PBE predicts that CdSiN₂ [P3m1] (keeping the ZnSiN₂ lattice) has a calculated band gap Eg of 0.23 eV. AM05 predicts that Al₂PBi [R3m] (biaxial ε∥ = +0.75%, (112̄0) plane) has a calculated band gap Eg of 0.00 eV. LDA predicts that Na₃H₆TaO₇ [R3] (biaxial ε∥ = +1.6%, (0001) plane) has a calculated band gap Eg of 4.05 eV. HSE06 predicts that ScInGa2O6 [R3] (+2.4% biaxial strain in the (0001) plane, other dimensions held) has a calculated band gap Eg of 3.72 eV.